Simulation summary

vdW-DF3-opt2 gives a (001) slab of BaNiSb (space group P2_13) (t_film = 13.6 Å) a work function of 3.31 eV.
HSEsol gives a (101) slab of Hf5Te4 (space group I4/m) (t_film = 10.5 Å) a work function of 3.68 eV.